amorphous 1:2:1 indium-gallium-zinc oxide, O atom (bonded to 1 In and 3 Ga; 2.67 Å from the defect) at an O vacancy (charge 0; the missing O was bonded to 1 In and 3 Ga; nearest metals Ga at 1.4 Å, In at 2.0 Å, Ga at 2.3 Å, Ga at 2.6 Å and Ga at 3.5 Å) by r2SCAN (remark: not checked against measurements; a learned potential made the glass; with the core hole its sign may differ) => O 1s BE shift (initial state only) vs. mean O BE of the defect-free film 0.58 eV, initial-state ΔBE(O 1s) vs. the same atom without the defect 0.18 eV
Si, Pt(Si)-Liᵢ pair, most favourable atomic arrangement for each defect charge by DD-r2SCAN (remark: the spin is unsure) => lowest eigenvalue of the elastic dipole tensor in charge state 0 (positive for lattice expansion) -3.9 eV, intermediate principal elastic dipole component, charge 0 (sign convention: positive = expansive) 2.2 eV, largest principal value of the elastic dipole tensor in charge state 0 (positive for lattice expansion) 9.9 eV